Compound  Space group  Case  Functional  Remark  Result
Cu3GaS6  Cmmm, #65  -  DFT-PBEsol  doubtful  mean nearest-neighbor separation 2.291 angstrom; a-axis lattice constant 9.547 angstrom; cell length b 10.19 angstrom; c-axis lattice parameter 3.552 angstrom; average nearest-neighbor distance at the 8-coordinate Ga site 2.744 angstrom
Cu3Ag2Sn  Amm2, #38  ε = +3.6% along [100], all other strain components zero  DFT-r2SCAN  -  mean nearest-neighbor separation 2.660 angstrom; distance from copper to the closest atom in its first coordination shell 2.600 angstrom; maximum distance from Cu to its first-shell neighbors 3.038 angstrom
ZrFeOs2B2  Cmmm, #65  120° magnetic spiral  DFT-PBEsol  -  mean nearest-neighbor separation 2.243 angstrom
FePt2Pd6  C2/m, #12  +3% [001]/[010] shear strain  DFT-PBEsol  -  mean nearest-neighbor separation 2.671 angstrom; distance from iron to the closest atom in its first coordination shell 2.655 angstrom; maximum distance from Fe to its first-shell neighbors 2.757 angstrom
Ag8Al  I4/mmm, #139  cell parameters taken from Ag8Pb  DFT-r2SCAN  -  mean nearest-neighbor separation 2.930 angstrom; average nearest-neighbor distance at the 12-coordinate Al site 2.939 angstrom
Sn5Ge3O8  I4mm, #107  cell parameters taken from Pb5Ge3O8  DFT-r2SCAN  -  mean nearest-neighbor separation 2.140 angstrom; average nearest-neighbor distance at the 4-coordinate Sn site 2.242 angstrom
Pb6STe5  C2/m, #12  +2% biaxial strain parallel to (010), zero out-of-plane strain  DFT-r2SCAN  -  mean nearest-neighbor separation 3.207 angstrom; distance from sulfur to the closest atom in its first coordination shell 3.102 angstrom; maximum distance from S to its first-shell neighbors 3.132 angstrom
In2Ge2O7  Fd-3m, #227  +1.5% biaxial strain parallel to (111), zero out-of-plane strain  DFT-HSE06  -  mean nearest-neighbor separation 1.955 angstrom; distance from germanium to the closest atom in its first coordination shell 1.881 angstrom; maximum distance from Ge to its first-shell neighbors 1.910 angstrom
TaSi2C3  P3m1  on the lattice of GeSi2C3  r²SCAN+rVV10  -  mean nearest-neighbor separation 1.911 angstrom; average nearest-neighbor distance at the 7-coordinate Ta site 2.773 angstrom
BaAg2As2  I4/mmm, #139  cell parameters taken from BaMn2As2  DFT-PBEsol  -  mean nearest-neighbor separation 2.750 angstrom; average nearest-neighbor distance at the 4-coordinate Ag site 2.629 angstrom
Pd4Si  P4/nmm, #129  +1.2% [100]/[001] shear strain  DFT-r2SCAN  -  mean nearest-neighbor separation 2.480 angstrom; distance from palladium to the closest atom in its first coordination shell 2.378 angstrom; maximum distance from Pd to its first-shell neighbors 2.845 angstrom
C12H10Br2CdN2O4  P-1, #2  cell parameters taken from C12H10Cl2CdN2O4  HSE06+D3  -  mean nearest-neighbor separation 1.271 angstrom; average nearest-neighbor distance at the 6-coordinate Br site 2.759 angstrom
Rb2WBr6  Fm-3m, #225  cell parameters taken from Rb2UBr6  DFT-PBEsol  -  mean nearest-neighbor separation 2.816 angstrom; average nearest-neighbor distance at the 6-coordinate W site 2.523 angstrom
Hf2SnS5Se  P3m1, #156  +3% biaxial strain parallel to (0001), zero out-of-plane strain  HSE06+D3  -  mean nearest-neighbor separation 2.582 angstrom; distance from selenium to the closest atom in its first coordination shell 2.678 angstrom; maximum distance from Se to its first-shell neighbors 2.678 angstrom
Ba3NaMg4  P4/mmm, #123  cell parameters taken from Ba3SrMg4  DFT-r2SCAN  -  mean nearest-neighbor separation 3.645 angstrom; average nearest-neighbor distance at the 8-coordinate Na site 3.500 angstrom
WSn3S4Te4  P-6m2, #187  cell parameters taken from WMo3S4Te4  r²SCAN+D3(BJ)  -  mean nearest-neighbor separation 2.783 angstrom; average nearest-neighbor distance at the 6-coordinate Sn site 2.901 angstrom
PtNi2Cu3  Amm2, #38  +1.12% [001]/[100] shear strain  DFT-r2SCAN  -  mean nearest-neighbor separation 2.479 angstrom; distance from platinum to the closest atom in its first coordination shell 2.581 angstrom; maximum distance from Pt to its first-shell neighbors 2.615 angstrom
A-Dy2O3  -  cell parameters taken from Pm2O3  DFT-PBEsol  -  mean nearest-neighbor separation 2.341 angstrom; average nearest-neighbor distance at the 7-coordinate Dy site 2.437 angstrom
TiAl3-type Pd3In  I4/mmm, #139  +1.2% [100]/[001] shear strain  DFT-r2SCAN  -  mean nearest-neighbor separation 2.779 angstrom; distance from palladium to the closest atom in its first coordination shell 2.779 angstrom; maximum distance from Pd to its first-shell neighbors 2.919 angstrom
Mg2Zn3S5  Imm2  +1% uniaxial strain along [010], other dimensions held  DFT-HSE06  -  mean nearest-neighbor separation 2.376 angstrom; distance from sulfur to the closest atom in its first coordination shell 2.361 angstrom; maximum distance from S to its first-shell neighbors 2.456 angstrom
BaFeSbO6  P312, #149  cell parameters taken from BaRuSbO6  DFT-r2SCAN  -  mean nearest-neighbor separation 2.000 angstrom; average nearest-neighbor distance at the 6-coordinate Fe site 1.891 angstrom
Ti3Si4C7  R3m  +2.4% biaxial strain in the (0001) plane, other dimensions held  DFT-r2SCAN  -  mean nearest-neighbor separation 1.949 angstrom; distance from carbon to the closest atom in its first coordination shell 1.895 angstrom; maximum distance from C to its first-shell neighbors 2.099 angstrom
Zr5Ni4Al  P4/m, #83  ε = +1.6% along [110], all other strain components zero  DFT-r2SCAN  -  mean nearest-neighbor separation 2.667 angstrom; distance from nickel to the closest atom in its first coordination shell 2.580 angstrom; maximum distance from Ni to its first-shell neighbors 2.907 angstrom
MgAg5Al4  P4/mmm, #123  cell parameters taken from MgPd5Al4  DFT-PBEsol  -  mean nearest-neighbor separation 2.640 angstrom; mean distance between the Ag site and its first-shell neighbors 2.797 angstrom
Rb2Sn2O3  R-3m, #166  +1.2% [1-100]/[0001] shear strain  DFT-PBEsol  -  mean nearest-neighbor separation 2.337 angstrom; distance from oxygen to the closest atom in its first coordination shell 2.055 angstrom; maximum distance from O to its first-shell neighbors 2.057 angstrom
PbSnCuSe3  P2_1/m, #11  cell parameters taken from BaSnCuSe3  DFT-r2SCAN  -  mean nearest-neighbor separation 2.729 angstrom; average nearest-neighbor distance at the 10-coordinate Pb site 3.502 angstrom
Mg4Zn3O7  R-3m, #166  -3% biaxial strain parallel to (0001), zero out-of-plane strain  DFT-r2SCAN  -  mean nearest-neighbor separation 2.063 angstrom; distance from zinc to the closest atom in its first coordination shell 2.094 angstrom; maximum distance from Zn to its first-shell neighbors 2.102 angstrom
VNi5  F-43m, #216  cell parameters taken from TaNi5  DFT-r2SCAN  -  mean nearest-neighbor separation 2.434 angstrom; average nearest-neighbor distance at the 16-coordinate V site 2.732 angstrom
chalcopyrite AgTlTe2  -  cell parameters taken from AgInTe2  DFT-r2SCAN  -  mean nearest-neighbor separation 2.779 angstrom; average nearest-neighbor distance at the 4-coordinate Tl site 2.867 angstrom
Ti2NiAl3  R-3m, #166  cell parameters taken from Hf2NiAl3  DFT-r2SCAN  -  mean nearest-neighbor separation 2.694 angstrom; average nearest-neighbor distance at the 16-coordinate Ti site 3.054 angstrom
In5P2Sb3  Immm, #71  +2.25% [100]/[001] shear strain  DFT-r2SCAN  -  mean nearest-neighbor separation 2.822 angstrom; distance from phosphorus to the closest atom in its first coordination shell 2.663 angstrom; maximum distance from P to its first-shell neighbors 2.927 angstrom
TaV2WTe8  Imm2  on the lattice of TaNb2WTe8  rVV10  -  mean nearest-neighbor separation 2.771 angstrom; average nearest-neighbor distance at the 6-coordinate V site 2.756 angstrom